germanium monosulfide (space group F-43m) was studied in LDA, where its energy relative to the rock-salt phase equals 399.1 meV/atom.

bismuth monotelluride (space group F-43m) was studied in rSCAN, where its energy relative to the rock-salt phase equals 282.4 meV/atom.